Computed values

Sc3GaO6 [R-3], Hf substituting for Sc, 1 in 12 by DFT (r2SCAN) -> lattice constant a 8.786 Å, lattice constant c 10.28 Å, mean distance from the doped site to its 6 nearest neighbours 2.098 Å, change in volume per atom 0.828 %